Simulation summary

We ran PBEsol on W3Ti2CN4 (P3m1, no. 156) and found that its N(E) within ~0.2 eV of E_F is 0.392 states/eV per atom, its arithmetic mean of the Voigt and Reuss shear moduli is 229.9 GPa, its polycrystalline Young's modulus (Hill) is 565.8 GPa, its second-order elastic constant C11 is 665.1 GPa, its second-order elastic constant C12 is 195.4 GPa and its second-order elastic constant C13 is 157.2 GPa.
We ran WC on Al2Ga2N3Sb (P3m1, no. 156) (at 5 GPa) and found that its N(E) within ~0.2 eV of E_F is 0.150 states/eV per atom.
When AuAgIr2Y4C2 (I4/mmm, no. 139) is calculated with PBEsol+SOC, the N(E) within ~0.2 eV of E_F is 0.311 states/eV per atom.
When WV3Si2 (Fmm2, no. 42) (constrained to the Ta3WSi2 lattice) is calculated with HSE06, the N(E) within ~0.2 eV of E_F is 0.619 states/eV per atom.
We ran r2SCAN on La2Al (P4/mmm, no. 123) and found that its N(E) within ~0.2 eV of E_F is 0.931 states/eV per atom, its direction-averaged Drude plasma frequency is 3.121 eV, its bare in-plane plasma frequency ω_p,ab is 3.284 eV, its bare c-axis plasma frequency ω_p,c is 2.766 eV, its ρ_0λ averaged over transport directions is 20.39 10⁻¹⁶ Ω m² and its basal-plane ρλ is 19.03 10⁻¹⁶ Ω m².
We ran mBEEF on InPdAuLa (R3m, no. 160) and found that its N(E) within ~0.2 eV of E_F is 0.581 states/eV per atom and its Fermi-surface average of v_F is 5.505 10⁵ m/s.
When Ge3S4Te2 (P3m1) (on the lattice of Sn3S4Te2) is calculated with vdW-DF3-opt2, the N(E) within ~0.2 eV of E_F is 0.511 states/eV per atom.
We ran r2SCAN-L on Ti3Zr3Te4 (Amm2, no. 38) (remark: doubtful) and found that its N(E) within ~0.2 eV of E_F is 0.521 states/eV per atom.
We ran HSE06 on In2Cu (C2/c) and found that its N(E) within ~0.2 eV of E_F is 0.281 states/eV per atom.
When GaAg2Sc (P4/mmm, no. 123) (constrained to the ScPd2Ga lattice) is calculated with rev-vdW-DF2, the N(E) within ~0.2 eV of E_F is 0.416 states/eV per atom and the Fermi-surface average of v_F is 5.592 10⁵ m/s.
We ran SCAN+rVV10 on In3Rh2 (P-3m1, no. 164) (under uniaxial strain of -2.4% in the [0001] direction, other dimensions fixed) and found that its N(E) within ~0.2 eV of E_F is 0.611 states/eV per atom, its strain energy per atom is 11.96 meV per atom and its uniaxial stress (tension positive) is -7.503 GPa.
We ran PBEsol on Ti3Zr3Ge2As (P-62m, no. 189) ((0001) plane strained biaxially by +2%, remaining dimensions unchanged) and found that its N(E) within ~0.2 eV of E_F is 0.395 states/eV per atom, its strain energy per atom is 14.11 meV per atom and its average in-plane normal stress (+ tensile, − compressive) is 6.221 GPa.
When Sc2Sb2S3Te3 (R-3m, no. 166) is calculated with rVV10, the N(E) within ~0.2 eV of E_F is 0.459 states/eV per atom.
We ran r2SCAN+rVV10 on Ga2Ni3Mn (P-3m1, no. 164) ((0001) plane strained biaxially by +1.5%, remaining dimensions unchanged) and found that its N(E) within ~0.2 eV of E_F is 0.598 states/eV per atom, its spin polarization around the Fermi energy is -30.46 %, its maximum atom-resolved spin moment is 3.834 μ_B, its strain energy per atom is 6.825 meV per atom and its average in-plane normal stress (+ tensile, − compressive) is 5.824 GPa.
We ran PBEsol on Si4GeSn3 (Pmm2, no. 25) (at 1 GPa) and found that its N(E) within ~0.2 eV of E_F is 0.052 states/eV per atom.
We ran r2SCAN+D3(BJ) on SiSe2F5 (C2/m, no. 12) and found that its N(E) within ~0.2 eV of E_F is 0.111 states/eV per atom.